DFT results

- NbFe<sub>3</sub>Ni<sub>12</sub> [P4/mmm]: r2SCAN formation energy -0.14 eV/atom
- zinc-blende indium(III) phosphide [F-43m], C<sub>i</sub>: r2SCAN, against HSE06's band edges defect's donor level, below the conduction-band bottom 0.46 eV, defect's acceptor level, above the valence-band top 0.89 eV, defect's deepest level, from the nearer band edge 0.46 eV
- Cs3LaV2O8 [P-3m1], (0001) surface: r2SCAN (remark: may be polar) surface energy 0.58 J/m2
- TmNi3Zn9 [C2/m], (010) surface, no spin: r2SCAN surface energy 1.51 J/m2
- FeCo<sub>5</sub> [Cmmm]: r2SCAN elongation of the equilibrium shape 1.08, flatness of the equilibrium shape 1, share of the equilibrium shape on its main form of face 36 %, mean surface energy of the equilibrium shape 2.607 J/m², formation energy of a 5 nm particle 0.210 eV per atom, sphericity of the equilibrium shape 0.96
- FeCo2Sn2 [Pmma], (001) surface, slab: large: r2SCAN adsorption energy of H2O by r2SCAN -0.37 eV, adsorption energy of NH3 by r2SCAN -0.65 eV, adsorption energy of H2O less that of NH3 by r2SCAN 0.279 eV
- MgAu<sub>7</sub>(331) slab [Fm-3m]: r2SCAN+rVV10 surface energy 1.32 J/m2
- Ca4Ru6O19 [I23], no spin: r2SCAN density 4.88 g/cm³, cohesive energy 5.12 eV/atom, states at Fermi level 0.697 per eV per atom
- La<sub>3</sub>BiO<sub>6</sub> [R-3]: a learned potential, on slabs that it relaxed and DFT didn't mean surface energy of the equilibrium shape, from slabs that a learned potential relaxed and DFT didn't 0.894 J/m², share of the equilibrium shape on its main form of face, from slabs that a learned potential relaxed and DFT didn't 36 %, flatness of the equilibrium shape, from slabs that a learned potential relaxed and DFT didn't 1.08, elongation of the equilibrium shape, from slabs that a learned potential relaxed and DFT didn't 1, sphericity of the equilibrium shape, from slabs that a learned potential relaxed and DFT didn't 0.94
- NdMn<sub>4</sub>Si<sub>2</sub>(221) slab [P4<sub>2</sub>/mnm]: r2SCAN surface energy 1.53 J/m2
- GaAlTe<sub>3</sub>(110) slab [Cc]: r2SCAN+rVV10 (remark: may be polar) surface energy 0.55 J/m2
- Ba<sub>2</sub>Cu<sub>2</sub>HfSe<sub>5</sub>(10-1) slab [C2/m]: r2SCAN+rVV10 surface energy 0.43 J/m2
- Ba<sub>2</sub>In<sub>2</sub>Sb<sub>3</sub> [C2/m]: r2SCAN shear modulus 13 GPa, Young's modulus 34 GPa
- Hf<sub>2</sub>TaGe<sub>2</sub> [P4/mbm]: r2SCAN shear modulus 104 GPa, Young's modulus 258 GPa
- ErNiIr [Imma], (013) surface, no spin: r2SCAN surface energy 1.94 J/m2
- Ca<sub>3</sub>LaMn<sub>2</sub>O<sub>8</sub>(110) slab [Amm2]: r2SCAN work function 3.05 eV
- Zr<sub>5</sub>As<sub>2</sub>Te<sub>4</sub>(0001) slab [R-3m]: vdW-DF3-opt2 work function 5.24 eV
- Y16ZnRu15O48 [P-1]: HSE06 calculated band gap 0.29 eV
- tau-Ti<sub>3</sub>Ni<sub>20</sub>B<sub>6</sub>: r2SCAN density 8.09 g/cm³, energy above competing phases -20 meV/atom, cohesive energy 5.40 eV/atom, states at Fermi level 0.72 per eV per atom
- Mg<sub>2</sub>MnGa<sub>3</sub> [Cmcm]: r2SCAN elongation of the equilibrium shape 1.155, flatness of the equilibrium shape 1.15, share of the equilibrium shape on its main form of face 31 %, mean surface energy of the equilibrium shape 0.93 J/m², formation energy of a 5 nm particle -0.079 eV per atom, sphericity of the equilibrium shape 0.95
- AgNb<sub>2</sub>Te<sub>4</sub> [C2/m]: r2SCAN+rVV10 density 7.60 g/cm³, energy above competing phases 33 meV/atom, cohesive energy 4.25 eV/atom, states at Fermi level 0.55 per eV per atom
- InSiS<sub>3</sub> [R-3]: HSE06 complexity factor of the holes in HSE06 2.9, hole mass in HSE06, in the lightest direction 0.90 mₑ, hole mass in HSE06, in the heaviest direction 0.92 mₑ, least vertical distance from the holes' band to the next, near its edge, in HSE06 0.60 eV, assured complexity factor of the holes in HSE06 2.9, assured density-of-states mass of the holes in HSE06 1.84 mₑ
- K<sub>3</sub>BiTe<sub>3</sub> [P2<sub>1</sub>3]: HSE06+D3 net magnetic moment 0.00 μB/atom
- Sr3Ga3Ge2TaO14 [P321]: r2SCAN volume 13.6 Å³/atom
- Sr<sub>4</sub>Mg<sub>4</sub>ZnCo<sub>3</sub>(PO<sub>4</sub>)<sub>8</sub> [P1]: r2SCAN+U (remark: the magnetic order is undecided) largest atomic moment 2.57 μB, magnetisation 0.06 T, lead of parallel spins over the best other order -1 meV per magnetic atom
- Sb<sub>8</sub>Te<sub>3</sub>(0001) slab [R-3m]: vdW-DF3-opt2 surface energy 0.25 J/m2
- Pm<sub>2</sub>Se<sub>3</sub> [Pnma]: r2SCAN (remark: 4f levels left out) calculated band gap 0.61 eV
- GeSiTe3 [P-31m]: r2SCAN volume 30.2 Å³/atom
- AgHg2InTe4 [I-42m]: the study of doping limits (r2SCAN+rVV10, against HSE06's band edges) n-type doping limit below the conduction-band bottom -0.15 eV, p-type doping limit above the valence-band top 0.18 eV, lower doping limit -0.15 eV
- Sc<sub>6</sub>IrO<sub>12</sub> [R-3]: r2SCAN+rVV10 bulk modulus 182 GPa
- NaBiO<sub>2</sub>(010) slab [C2/c]: r2SCAN adsorption energy of whole H2 in r2SCAN -0.06 eV
- TlIn<sub>2</sub>GaSe<sub>4</sub> [I222]: r2SCAN density 6.18 g/cm³, energy above competing phases 62 meV/atom, cohesive energy 3.10 eV/atom